Computed values

compound & case & method & remark & result \\
\hline
reaction Ru(CH2CHCHCH2)(PhEt)* → Ru(cyclo[C(CH2CH2)CHCHCHCHCH])(CH2CHCHCH2)* + H* on Ru(10-15) & PhEt: ethylbenzene & harmonic transition-state theory on r²SCAN+rVV10//rev-vdW-DF2 & the same calculation in rev-vdW-DF2 missed its lab check on barriers; DFT didn't follow the whole path; further bonds break past the saddle & log₁₀ of the forward rate constant k_f (s⁻¹) at 200 °C 6.3; log₁₀ of the forward rate constant k_f (s⁻¹) at 300 °C 7.2; log₁₀ of the forward rate constant k_f (s⁻¹) at 400 °C 7.8; log10 of the reactive sticking coefficient at 300 °C 0.0 \\
splitting of an adsorbed N2 molecule into 2 N adatoms on Mo(110) & - & harmonic transition-state theory on optB88-vdW//rev-vdW-DF2 & the same calculation in rev-vdW-DF2 missed its lab check on barriers & log₁₀ of the forward rate constant k_f (s⁻¹) at 200 °C 7.9; log₁₀ of the forward rate constant k_f (s⁻¹) at 300 °C 8.9; log₁₀ of the forward rate constant k_f (s⁻¹) at 400 °C 9.6; log10(k_rev/s⁻¹) at 300 °C, per site at unit coverages -9.3; log10 of the reactive sticking coefficient at 300 °C 0.0 \\
formation of CH3C(CH2)CH3* and N* from CH3C(CH2)(CH3)N* on the Mo/N-terminated β-Mo2N(001) slab & - & harmonic transition-state theory on r²SCAN+rVV10//rev-vdW-DF2 & the same calculation in rev-vdW-DF2 missed its lab check on barriers & log₁₀ of the forward rate constant k_f (s⁻¹) at 200 °C 4.8; log₁₀ of the forward rate constant k_f (s⁻¹) at 300 °C 6.5; log₁₀ of the forward rate constant k_f (s⁻¹) at 400 °C 7.6; log10(k_rev/s⁻¹) at 300 °C, per site at unit coverages 1.0 \\
Al–ligand bond scission in Al(N(CH3)2)I* yielding AlI* and N(CH3)2* on the Al/Sc-terminated (111) surface of Al3Sc & - & harmonic transition-state theory on r²SCAN+rVV10//rev-vdW-DF2 & the same calculation in rev-vdW-DF2 missed its lab check on barriers & log₁₀ of the forward rate constant k_f (s⁻¹) at 200 °C 5.7; log₁₀ of the forward rate constant k_f (s⁻¹) at 300 °C 7.1; log₁₀ of the forward rate constant k_f (s⁻¹) at 400 °C 8.0; log10(k_rev/s⁻¹) at 300 °C, per site at unit coverages 9.4 \\
the reaction SiH3OC(CF3)(CHC(CF3)(O))* → SiH2OC(CF3)(CHC(CF3)(O))* + H* on Ir(111) & - & harmonic transition-state theory on r²SCAN+rVV10//rev-vdW-DF2 & the same calculation in rev-vdW-DF2 missed its lab check on barriers; the path may rise further; it probably has a faster way to split; only an estimate, as no saddle converged & log₁₀ of the forward rate constant k_f (s⁻¹) at 200 °C 12.2; log₁₀ of the forward rate constant k_f (s⁻¹) at 300 °C 12.3; log₁₀ of the forward rate constant k_f (s⁻¹) at 400 °C 12.4; log10 of the reactive sticking coefficient at 300 °C -2.9 \\
the reaction CHCHCCH* → CHCCH* + CH* on Si-terminated hexagonal MoSi2(10-11) & - & harmonic transition-state theory on RPBE//rev-vdW-DF2 & - & log₁₀ of the forward rate constant k_f (s⁻¹) at 200 °C -1.4; log₁₀ of the forward rate constant k_f (s⁻¹) at 300 °C 1.2; log₁₀ of the forward rate constant k_f (s⁻¹) at 400 °C 3.0; log10(k_rev/s⁻¹) at 300 °C, per site at unit coverages 0.9 \\
SiCl3* → SiCl2* + Cl* on Rh(211) & - & harmonic transition-state theory on optB88-vdW//rev-vdW-DF2 & the same calculation in rev-vdW-DF2 missed its lab check on barriers; no saddle was found on the path & log₁₀ of the forward rate constant k_f (s⁻¹) at 200 °C 12.2; log₁₀ of the forward rate constant k_f (s⁻¹) at 300 °C 12.5; log₁₀ of the forward rate constant k_f (s⁻¹) at 400 °C 12.6; log10(k_rev/s⁻¹) at 300 °C, per site at unit coverages 3.2 \\
dissociation of adsorbed CH3CH2CH2CH into CH3CH2CH2C* and H* on Al-terminated RuAl(100) & - & harmonic transition-state theory on RPBE//rev-vdW-DF2 & - & log₁₀ of the forward rate constant k_f (s⁻¹) at 200 °C -4.1; log₁₀ of the forward rate constant k_f (s⁻¹) at 300 °C -1.1; log₁₀ of the forward rate constant k_f (s⁻¹) at 400 °C 1.0; log10(k_rev/s⁻¹) at 300 °C, per site at unit coverages 5.4 \\
adsorbed HCl + adsorbed O → adsorbed OH + adsorbed Cl over Co(0001) & - & harmonic transition-state theory on r²SCAN+rVV10//rev-vdW-DF2 & the same calculation in rev-vdW-DF2 missed its lab check on barriers; the path may rise further; only an estimate, as no saddle converged & log10 of the forward rate coefficient in s⁻¹ per surface site at 200 °C, for unit coverages of the reactants 11.1; log10 of the forward rate coefficient in s⁻¹ per surface site at 300 °C, for unit coverages of the reactants 11.2; log10 of the forward rate coefficient in s⁻¹ per surface site at 400 °C, for unit coverages of the reactants 11.3; log10(k_rev/s⁻¹) at 300 °C, per site at unit coverages -3.7 \\
SiHBr* → SiBr* + H* on W(110) & - & harmonic transition-state theory on r²SCAN+rVV10//rev-vdW-DF2 & the same calculation in rev-vdW-DF2 missed its lab check on barriers & log₁₀ of the forward rate constant k_f (s⁻¹) at 200 °C 13.0; log₁₀ of the forward rate constant k_f (s⁻¹) at 300 °C 13.1; log₁₀ of the forward rate constant k_f (s⁻¹) at 400 °C 13.1; log10(k_rev/s⁻¹) at 300 °C, per site at unit coverages 8.3 \\
the reaction Al(CH3CH(CH2)CH3)I* → Al(CH3CH(CH2)CH3)* + I* on Al-terminated θ-CuAl2(001) & - & harmonic transition-state theory on rev-vdW-DF2 & this method missed its lab check on barriers & log₁₀ of the forward rate constant k_f (s⁻¹) at 200 °C 9.9; log₁₀ of the forward rate constant k_f (s⁻¹) at 300 °C 10.4; log₁₀ of the forward rate constant k_f (s⁻¹) at 400 °C 10.7; log10(k_rev/s⁻¹) at 300 °C, per site at unit coverages 11.5 \\
the reaction CCC* → C2* + C* on Al/Co-terminated CoAl(110) & - & harmonic transition-state theory on r²SCAN+rVV10//rev-vdW-DF2 & the same calculation in rev-vdW-DF2 missed its lab check on barriers; the energy of spin polarization is rev-vdW-DF2's; the program warned about an electronic state; the slab's lower magnetic state isn't used & log₁₀ of the forward rate constant k_f (s⁻¹) at 200 °C 0.7; log₁₀ of the forward rate constant k_f (s⁻¹) at 300 °C 2.8; log₁₀ of the forward rate constant k_f (s⁻¹) at 400 °C 4.3 \\
CH3OH* → CH3* + OH* on Al-terminated Al3Ta(110) & - & harmonic transition-state theory on RPBE//rev-vdW-DF2 & a structure isn't fully relaxed; the program warned about an electronic state & log₁₀ of the forward rate constant k_f (s⁻¹) at 200 °C 5.1; log₁₀ of the forward rate constant k_f (s⁻¹) at 300 °C 6.7; log₁₀ of the forward rate constant k_f (s⁻¹) at 400 °C 7.8; log10(k_rev/s⁻¹) at 300 °C, per site at unit coverages -8.1; log10 of the reactive sticking coefficient at 300 °C -7.3 \\
reaction cyclo[CH2CH2CH2CH2CH2CH]* → cyclo[CH2CH2CH2CH2CHCH]* + H* on Si-terminated Mo3Si(110) & - & harmonic transition-state theory on optB88-vdW//rev-vdW-DF2 & the same calculation in rev-vdW-DF2 missed its lab check on barriers & log₁₀ of the forward rate constant k_f (s⁻¹) at 200 °C 1.3; log₁₀ of the forward rate constant k_f (s⁻¹) at 300 °C 3.4; log₁₀ of the forward rate constant k_f (s⁻¹) at 400 °C 4.9; log10(k_rev/s⁻¹) at 300 °C, per site at unit coverages 9.8 \\
PtF6_ads + SiH3_ads → PtF5_ads + SiH3F_ads over PtSi(011) with Si termination (cell axes b < a < c) & - & harmonic transition-state theory on rev-vdW-DF2 & this method missed its lab check on barriers; no saddle, as the path falls straight to the products; further bonds break past the saddle & log10 of the forward rate coefficient in s⁻¹ per surface site at 200 °C, for unit coverages of the reactants 7.8; log10 of the forward rate coefficient in s⁻¹ per surface site at 300 °C, for unit coverages of the reactants 8.5; log10 of the forward rate coefficient in s⁻¹ per surface site at 400 °C, for unit coverages of the reactants 9.0; log10(k_rev/s⁻¹) at 300 °C, per site at unit coverages -3.2 \\
C2(ads) → 2 C(ads) on TiN(100) (N/Ti termination) & - & harmonic transition-state theory on RPBE//rev-vdW-DF2 & - & log₁₀ of the forward rate constant k_f (s⁻¹) at 200 °C -6.7; log₁₀ of the forward rate constant k_f (s⁻¹) at 300 °C -3.3; log₁₀ of the forward rate constant k_f (s⁻¹) at 400 °C -1.0; log10(k_rev/s⁻¹) at 300 °C, per site at unit coverages 8.5 \\
the reaction SiH2CH3* → CH3* + SiH2* on Si-terminated C49-TiSi2(021) (axes a < c < b) & - & harmonic transition-state theory on rev-vdW-DF2 & this method missed its lab check on barriers & log₁₀ of the forward rate constant k_f (s⁻¹) at 200 °C -1.5; log₁₀ of the forward rate constant k_f (s⁻¹) at 300 °C 0.9; log₁₀ of the forward rate constant k_f (s⁻¹) at 400 °C 2.7; log10(k_rev/s⁻¹) at 300 °C, per site at unit coverages 1.1 \\
SiClN(CH3)2* → SiN(CH3)2* + Cl* on Ni/Si-terminated NiSi(111) & - & harmonic transition-state theory on RPBE//rev-vdW-DF2 & the surface itself rearranges & log₁₀ of the forward rate constant k_f (s⁻¹) at 200 °C 5.7; log₁₀ of the forward rate constant k_f (s⁻¹) at 300 °C 7.0; log₁₀ of the forward rate constant k_f (s⁻¹) at 400 °C 7.8 \\
C2H4_ad → CH2CH_ad + H_ad on δ-Ni2Si (100) (Ni-terminated, axes b < a < c) & - & harmonic transition-state theory on RPBE//rev-vdW-DF2 & - & log₁₀ of the forward rate constant k_f (s⁻¹) at 200 °C 1.6; log₁₀ of the forward rate constant k_f (s⁻¹) at 300 °C 3.5; log₁₀ of the forward rate constant k_f (s⁻¹) at 400 °C 4.8; log10(k_rev/s⁻¹) at 300 °C, per site at unit coverages 8.8; log10 of the reactive sticking coefficient at 300 °C -6.1 \\
CH3CCHC(CH2)O* → CH3CCHCCH2* + O* on Co/Si-terminated CoSi(100) & - & harmonic transition-state theory on optB88-vdW//rev-vdW-DF2 & the same calculation in rev-vdW-DF2 missed its lab check on barriers & log₁₀ of the forward rate constant k_f (s⁻¹) at 200 °C 3.2; log₁₀ of the forward rate constant k_f (s⁻¹) at 300 °C 4.9; log₁₀ of the forward rate constant k_f (s⁻¹) at 400 °C 6.0; log10(k_rev/s⁻¹) at 300 °C, per site at unit coverages 1.1 \\
SiClCH3* → CH3* + SiCl* on Si-terminated CoSi2(111) & - & harmonic transition-state theory on RPBE//rev-vdW-DF2 & - & log₁₀ of the forward rate constant k_f (s⁻¹) at 200 °C -2.0; log₁₀ of the forward rate constant k_f (s⁻¹) at 300 °C 0.6; log₁₀ of the forward rate constant k_f (s⁻¹) at 400 °C 2.4; log10(k_rev/s⁻¹) at 300 °C, per site at unit coverages 0.9 \\
the reaction CHOH* → CH* + OH* on N-terminated ε-TaN(10-11) & - & harmonic transition-state theory on RPBE//rev-vdW-DF2 & - & log₁₀ of the forward rate constant k_f (s⁻¹) at 200 °C 13.0; log₁₀ of the forward rate constant k_f (s⁻¹) at 300 °C 13.1; log₁₀ of the forward rate constant k_f (s⁻¹) at 400 °C 13.1; log10(k_rev/s⁻¹) at 300 °C, per site at unit coverages -6.7 \\
CHNH2* dissociation to NH2* + CH* over the Ru/Si-terminated CsCl-type RuSi(110) slab & - & harmonic transition-state theory on RPBE//rev-vdW-DF2 & - & log₁₀ of the forward rate constant k_f (s⁻¹) at 200 °C -3.8; log₁₀ of the forward rate constant k_f (s⁻¹) at 300 °C -1.0; log₁₀ of the forward rate constant k_f (s⁻¹) at 400 °C 0.9; log10(k_rev/s⁻¹) at 300 °C, per site at unit coverages 2.6 \\